DFT results

crystal; method; remark; standard deviation over sites of the effective correlation energy U [eV]
single N-for-O substitution in amorphous-phase InGaZnO4; hybrid DFT (HSE06); "a learned potential made the glass; not checked against measurements, and a related check on crystals missed; a single hole may be bound too weakly"; 0.52